Simulation summary

hybrid DFT (HSE06) run on Zn₃In₂F₈ in C2/m, #12 finished: calculated min. direct gap = 3.74 eV
hybrid DFT (HSE06) run on CaCdHf2O6 in R3 finished: calculated min. direct gap = 5.40 eV
hybrid DFT (HSE06) run on MnSnTeO₆ in P321, #150 finished: calculated min. direct gap = 2.43 eV, density ρ = 6.13 g/cc, E_compound − E_competing phases = -12 meV/atom
hybrid DFT (HSE06) run on AgC6N5H4 in P-1 finished: calculated min. direct gap = 4.07 eV, bandgap calculated with spin–orbit coupling (SOC) = 3.99 eV